r2SCAN+rVV10 gives the reaction O-Hf(NEtMe)3* + HCOOH → O-Hf(NEtMe)2(O2CH)* + HNEtMe (co-reactant's ligand exchange; following O-H* + Hf(NEtMe)4 → O-Hf(NEtMe)3* + HNEtMe; the grafted Hf is bonded to one O and one OH of the surface) on α-cristobalite SiO2(101) with 4.9 single Si-OH groups per nm² (1.63 nm² cell) (remark: the saddle may be that of another motion) a H-N distance at the transition state (a bond that the reaction forms) of 1.59 Å, a Hf-O distance at the transition state (a bond that the reaction forms) of 3.39 Å, a O-H distance at the transition state (a bond that the reaction breaks) of 1.05 Å, a Hf-N distance at the transition state (a bond that the reaction breaks) of 2.13 Å and a lower bound on the transition state's imaginary frequency of 40 cm-1.
r2SCAN+rVV10 gives the reaction iPrOH → C3H7O* + H* (by C-H scission, with the H going to the surface's N; iPrOH = isopropanol) on clean (100) surface of TiN (1.16 nm² cell) (remark: its electronic state is in doubt) a H-N distance at the transition state (a bond that the reaction forms) of 1.22 Å, a C-H distance at the transition state (a bond that the reaction breaks) of 1.54 Å and a lower bound on the transition state's imaginary frequency of 1049 cm-1.
r2SCAN+rVV10 gives the reaction N-H* + SiMe3(NEt2) → N-SiMe3* + HNEt2 (first ligand exchange) on β-Si3N4(0001) with 6.0 NH2 and 6.0 NH per nm² (1.50 nm² cell) a H-N distance at the transition state (a bond that the reaction forms) of 1.07 Å, a Si-N distance at the transition state (a bond that the reaction forms) of 2.40 Å, a N-H distance at the transition state (a bond that the reaction breaks) of 1.74 Å, a Si-N distance at the transition state (a bond that the reaction breaks) of 1.90 Å and a lower bound on the transition state's imaginary frequency of 130 cm-1.